| Crystal | Space group | System | Functional | Remark | Result | expt. |
|---|---|---|---|---|---|---|
| cubic diamond (carbon) | - | substitutional Ge, 1 of 54 replaced | GGA-PBEsol | - | substitutional energy 6.7 eV | - |
| 2H-WSSe | P63mc | sheet, 2 layers | HSE06@PBE | doubtful | electron affinity (EA) 3.0 eV | - |
| In2Al3As4Sb | Cm, no. 8 | - | r2SCAN meta-GGA | - | cell volume per atom 26 Å^3/atom | - |
| antiperovskite trisodium oxybromide | - | Br-site S, 25% S doping | GGA-PBE | - | calculated widest band gap in the vicinity of the Fermi level 2.104 eV; calculated HOMO-LUMO gap 0.000 eV | - |
| IrPd | R-3m, no. 166 | (11-20) face, 9.5 Å thick film | r2SCAN meta-GGA | doubtful: it includes the strain energy of another functional's geometry | specific surface energy 2.4 J m⁻² | - |
| scrutinyite (lead dioxide) | - | (100) face, 5.1 Å thick film | r2SCAN meta-GGA | - | electron affinity (EA) 6.8 eV | - |
| BeIBr | Ima2, no. 46 | - | r2SCAN+D3(BJ) | - | orientationally averaged electronic relative permittivity εr,∞ 3.250; direction-averaged n(0) 1.803 | - |
| Zr3Ti4NbN8 | Pm | - | vdW-DF-C09 | doubtful: it includes the strain energy of another functional's geometry | formation energy from the elements -2.1 eV per atom | - |
| NbWMoReS8 | Pmm2, no. 25 | - | r2SCAN+rVV10 | - | calculated VBM–CBM gap 0.0 eV | - |
| LiZn | Pm-3m, no. 221 | (110) face, 12.9 Å thick film | GGA-PBE | - | electronic density of states near the Fermi level (within about 0.2 eV) 0.402 states/eV per atom | - |
| hafnium silicate | Cmmm, no. 65 | O-site Cl (next to 2 Si), 6.25% Cl doping | PW91 | - | calculated widest band gap in the vicinity of the Fermi level 1.925 eV; calculated HOMO-LUMO gap 0.000 eV | undoped HfSiO4 (amorphous): band gap 6.0 eV |
| PtNiGe2 | Pmn21, no. 31 | (100) face, 7.2 Å thick film | GGA-PBEsol | - | vacuum work function 4.8 eV | - |